When ordered W0.25Mo0.75S0.5Se1.5 [No. 8] ((100) in-plane biaxial strain of -4.5%, no out-of-plane cell relaxation) is calculated with PBE+D3(BJ), the energy relative to the unstrained cell is 64.83 meV/atom and the mean in-plane stress, positive in tension is -13.25 GPa.

When ordered Mg0.5Cd0.5Te [No. 115] (ε_[001] = +2.4%, uniaxial) is calculated with DFT-PBE (remark: doubtful: it includes the strain energy of another functional's geometry), the energy relative to the unstrained cell is -0.210 meV/atom.

When Sr2HfZrO6 [P21/c] (+0.8% biaxial strain in the (001) plane) is calculated with MACE-MPA-0 (machine-learned potential), the energy relative to the unstrained cell is 1.613 meV/atom and the mean in-plane stress, positive in tension is 2.262 GPa.

When Ga5AlP6 [No. 21] (biaxial ε∥ = +1.2%, (001) plane) is calculated with PET-OMAD-S (machine-learned potential), the energy relative to the unstrained cell is 2.045 meV/atom and the mean in-plane stress, positive in tension is 1.370 GPa.